First-principles data

We ran PBE on CsAg3S2 [C2/m] and found that its calculated E_g is 0.43 eV.
We ran HSE06 on orthorhombic PdSr2O3 [Immm] and found that its calculated E_g is 2.07 eV.